Within harmonic transition-state theory on RPBE//rev-vdW-DF2, the formation of COOH* and H* from HCOOH* on the Rh(211) slab with EtCp preadsorbed at a surface density of 1.7 nm⁻² (1.78 nm² cell) (remark: any barrier to entering the layer is left out) is found to have a log10 of the reaction probability per collision from the gas (300 °C, if the layer doesn't block it) of -3.1.